DFT results

Ca2CoRh2Ir2B4 (space group Fmmm) | DFT (r2SCAN) | (V_xx − V_yy)/V_zz at the Rh site: 0.15 | zz component of the Ir electric-field-gradient tensor in its principal axis system: 31.8 ×10²¹ V/m² | (V_xx − V_yy)/V_zz at the Ir site: 0.41
AuPt2Mg (space group No. 139) | DFT (r2SCAN) | zz component of the Pt electric-field-gradient tensor in its principal axis system: 10.7 ×10²¹ V/m² | (V_xx − V_yy)/V_zz at the Pt site: 0.00
hexagonal antiperovskite Ba3NaN | r2SCAN+rVV10 | E_hull: 0.0 meV/atom | cohesive energy (E_coh): 2.94 eV atom⁻¹ | density of states at the Fermi level: 0.47 per eV per atom | bare electronic specific heat coefficient γ: 5.60 mJ/(mol K²) | volumetric mass density: 3.49 g cm⁻³
GaZn2Au4Sr2 (space group No. 139) | DFT (r2SCAN) | position of the lowest plasmon resonance: 4.11 eV | extent of the optically clear region above the plasmon energy: 0.00 eV
Sr3FeC3N3 (space group No. 147) | hybrid DFT (HSE06) | calculated min. direct gap: 1.34 eV
CdI2/BiBrTe heterobilayer | HSE06 with a spin-orbit shift | calculated E_g(BiBrTe): 1.226 eV | calculated E_g(CdI2): 3.116 eV
MnYSi (space group No. 129) | r2SCAN with spin–orbit coupling | m_L(Mn) with spins along the c direction: 0.008 Bohr magnetons | orbital moment μ_L of Mn for spins parallel to the a axis: 0.012 Bohr magnetons
Hf3GeO8 (space group I-42m), V on Hf's site, site 4d at 0 0.5 0.25, in the growth that favours it most | r2SCAN with HSE06 band edges | formation energy (E_F = E_g/2): 0.41 eV
IrFeYO6 (space group No. 163) | r2SCAN+U | zz component of the Ir electric-field-gradient tensor in its principal axis system: 1.91 ×10²¹ V/m² | (V_xx − V_yy)/V_zz at the Ir site: 0.00
MoCrNi6 (space group Fmmm) | r2SCAN with spin–orbit coupling | MAE density: 0.29 MJ/m³ | E_MAE: 0.16 meV per magnetic atom
IrCo3Sc2 (space group No. 166), 193Ir Mössbauer spectrum | DFT (r2SCAN) | Mössbauer quadrupole splitting of iridium: -4.60 mm/s | zz component of the Ir electric-field-gradient tensor in its principal axis system: -29.9 ×10²¹ V/m² | (V_xx − V_yy)/V_zz at the Ir site: 0.00
MnPt6Al (space group P4/mmm) | r2SCAN with spin–orbit coupling | m_L(Mn) with spins along the c direction: 0.024 Bohr magnetons | μ_orb of Mn (spins ∥ [110]): 0.028 Bohr magnetons
La5Si2As2 (space group No. 64) | DFT (r2SCAN) | T_Curie: 44 K | T_MFA: 60 K | Weiss temperature: 60 K | width of the magnon spectrum: 50 meV
NbWIr2 (space group P4/mmm) | DFT (r2SCAN) | zz component of the Ir electric-field-gradient tensor in its principal axis system: 1.31 ×10²¹ V/m² | (V_xx − V_yy)/V_zz at the Ir site: 0.18 | abs(C_Q) for Ir: 25.8 MHz | maximum iridium nuclear quadrupole resonance (NQR) frequency: 13.0 MHz
TeSe2O6 (space group No. 14) | r2SCAN with spin–orbit coupling | Seebeck coefficient along the maximum-conductivity direction at zero doping and T = 900 K: 330 μV/K | thermoelectric power of the undoped crystal along its second-best conducting axis at 900 K: 189 μV/K
MoCuTeO6 (space group No. 18) | r2SCAN+rVV10 | per-axis rms displacement of Cu atoms from equilibrium at 0 K: 0.042 Å | per-axis rms displacement of Mo atoms from equilibrium at 0 K: 0.037 Å | per-axis rms displacement of Te atoms from equilibrium at 0 K: 0.033 Å | per-axis rms displacement of O atoms from equilibrium at 0 K: 0.061 Å